- the gas-phase reaction LaCl2(OEt) → LaCl2 + OEt: PBE0-D3(BJ) La-O internuclear distance to the outgoing ligand in the undissociated reactant 2.073 angstrom, sum of Wiberg-Mayer bond orders to the leaving ligand 1.17, relaxed stretching force constant of the bond being broken 282 N/m, Bader fragment charge of the leaving ligand before dissociation -0.65 e, electronic dissociation energy to unrelaxed fragments 492 kJ mol⁻¹